Computed values

Pb8Fe3F24 in P-1
functional: r²SCAN+U
magnetic moment: 0.2 μB/atom

GdBi2O4I in P4/mmm
functional: r²SCAN
magnetic moment: 0.0 μB/atom

CsAgMnSe2 in I-4m2
functional: r²SCAN+rVV10
magnetic moment: 0.0 μB/atom

NbV4Cr5 in P4/mmm
functional: r²SCAN
magnetic moment: 0.0 μB/atom

La2Mo2O7 in I41/a
functional: r²SCAN+U
magnetic moment: 0.4 μB/atom

Ag4BrCl6 in Cm
functional: r²SCAN+rVV10
magnetic moment: 0.0 μB/atom

RbNp2Br11 in Ibam
functional: r²SCAN+U
magnetic moment: 0.0 μB/atom

CoRuAl2 in Fm-3m
functional: r²SCAN
magnetic moment: 0.0 μB/atom

Cs2SrPu2O7 in Aem2
functional: r²SCAN+U
magnetic moment: 0.0 μB/atom

Sc2V3O8 in P-1
functional: r²SCAN+U
magnetic moment: 0.0 μB/atom

TaCo6Zn5 in Cmmm
functional: r²SCAN
magnetic moment: 0.0 μB/atom

MgCo6Ga5 in Immm
functional: r²SCAN
magnetic moment: 0.0 μB/atom

Y5Ni2Sn in I4/mcm
functional: r²SCAN
magnetic moment: 0.0 μB/atom

Ac5Mo2O12 in C2/m
functional: r²SCAN+U
magnetic moment: 0.0 μB/atom

MnPtTiO6 in P-31c
functional: r²SCAN+U
magnetic moment: 0.0 μB/atom

TlCuScBr6 in C2
functional: r²SCAN+U+rVV10
magnetic moment: 0.0 μB/atom